With DFT (PBEsol), we obtain for Ge2COS [Cc] an electron effective mass of 0.37 m_e.
Calculations on PbSnO3 [Pm-3m] (at 5 GPa) with r2SCAN meta-GGA yield an electron effective mass of 0.28 m_e.
With PBE+D3, we obtain for Ga4Te3Se [P3m1] an electron effective mass of 0.11 m_e.
With GFN1-xTB (tight binding), we obtain for monoclinic ordered WSe1.5S0.5 [Cm, #8] (remark: doubtful) an electron effective mass of 0.70 m_e.
Calculations on rhombohedral InSc3YN5 [R3m, #160] with DFT (PBEsol) yield an electron effective mass of 0.36 m_e.
With DFT (PBEsol), we obtain for La3YO6 [Cm] (+2% biaxial strain in the (001) plane) an electron effective mass of 1.26 m_e.
With DFT (PBEsol), we obtain for trigonal TiHf2Ba3O9 [P-3m1, #164] an electron effective mass of 0.64 m_e.
Calculations on monoclinic ordered Mg0.5Zn0.5O [Cm, #8] (uniaxial strain ∥ [001]: +4.5%) with DFT (PBE) yield an electron effective mass of 0.26 m_e.
Calculations on tetragonal Sn5PbBa4O15 [P4/mmm, #123] (biaxial ε∥ = +1%, (001) plane) with DFT (PBE) yield an electron effective mass of 0.15 m_e.
When SiO2 (amorphous) is measured, the electron mass is 0.5 m_e (film, tunnelling effective mass, thermally grown thin oxide, Fowler-Nordheim tunnelling). Calculations on orthorhombic silica [Fddd, #70] (uniaxial strain ∥ [100]: +1%) with DFT (PBEsol) yield an electron effective mass of 0.52 m_e.
Calculations on rhombohedral ordered ZnS0.2Te0.8 [R3m, #160] with DFT-LDA yield an electron effective mass of 0.12 m_e.
Calculations on InScN2 [P3m1] with vdW-DF yield an electron effective mass of 0.22 m_e.
Calculations on rhombohedral InSbSe3 [R3m, #160] with r2SCAN+D3(BJ) yield an electron effective mass of 0.19 m_e.
With LDA+U, we obtain for orthorhombic Hf2MgO5 [Cmcm, #63] (at the lattice parameters of MgTi2O5) an electron effective mass of 1.18 m_e.
Calculations on hexagonal PbHgCaSe3 [P-6, #174] with DFT (PBE) (remark: doubtful: the gap is so narrow that the bands may be inverted) yield an electron effective mass of 0.85 m_e.
Calculations on WMo3S6Se2 [Cm] (at 2 GPa) with GFN1-xTB (tight binding) (remark: doubtful: it relaxed to a cell whose proportions differ from the given one's by over 8%) yield an electron effective mass of 0.96 m_e.
With r2SCAN meta-GGA, we obtain for monoclinic ordered Si0.5Ge2.5N4 [Pm, #6] (biaxial ε∥ = +0.75%, (001) plane) an electron effective mass of 0.29 m_e.
With r2SCAN+D3(BJ), we obtain for tetragonal ZnSnO2 [P4mm, #99] an electron effective mass of 0.51 m_e.
With r2SCAN+rVV10, we obtain for tetragonal CdK2F2Cl2 [P4/mmm, #123] an electron effective mass of 0.49 m_e.
Calculations on monoclinic ZrSi3O8 [C2/m, #12] with DFT (PBE) yield an electron effective mass of 1.06 m_e.
With r2SCAN meta-GGA, we obtain for rhombohedral Pt2CsTe3 [R-3m, #166] an electron effective mass of 0.30 m_e.
With DFT-LDA, we obtain for trigonal Al5InAs6 [P3m1, #156] (remark: doubtful) an electron effective mass of 0.08 m_e.
Calculations on trigonal Sn3S4Se2 [P3m1, #156] with DFT-LDA yield an electron effective mass of 0.27 m_e.
With DFT (PBEsol), we obtain for Sc2BiO4I [P4/mmm] an electron effective mass of 0.86 m_e.
Calculations on monoclinic VTaO5 [P21/m, #11] with PBE+D3(BJ) (remark: doubtful) yield an electron effective mass of 1.66 m_e.
With DFT (PBE), we obtain for orthorhombic TaPb2BiO6 [Amm2, #38] an electron effective mass of 0.61 m_e.
With DFT (PBEsol), we obtain for wurtz-stannite SnCdLi2S4 (biaxial ε∥ = +2.4%, (001) plane) an electron effective mass of 0.25 m_e.
With DFT (PBE), we obtain for rhombohedral ordered AlP0.6Sb0.4 [R3m, #160] (remark: doubtful: the gap is so narrow that the bands may be inverted) an electron effective mass of 0.37 m_e.
With DFT (PBEsol), we obtain for orthorhombic yttrium orthoaluminate [Imma, #74] an electron effective mass of 0.78 m_e.
Calculations on hexagonal MoSSe [P63mc, #186] with DFT-LDA yield an electron effective mass of 0.53 m_e.
With SCAN, we obtain for tetragonal TiBrCl [P4/nmm, #129] (remark: doubtful) an electron effective mass of 1.25 m_e.
With PBE+D3(BJ), we obtain for triclinic SiPCl [P1, #1] (uniaxial strain ∥ [001]: -1.6%) (remark: doubtful: it relaxed to a cell whose proportions differ from the given one's by over 8%) an electron effective mass of 0.84 m_e.